At the r²SCAN level, the (001) face of Ir2Co in I4/mmm (10.9 Å thick film) shows a vacuum work function of 5.26 eV.
According to PBEsol, the (100) face of TaRh2Al in I4/mmm (6.1 Å thick film) has a vacuum work function of 4.66 eV.
According to HISS, the (110) face of Cs2TcBr6 in Fm-3m (14.8 Å thick film) has a vacuum work function of 6.26 eV.
According to PBEsol, the (001) surface of Au3In in Pmmn (15.4 Å film) has a vacuum work function of 4.65 eV.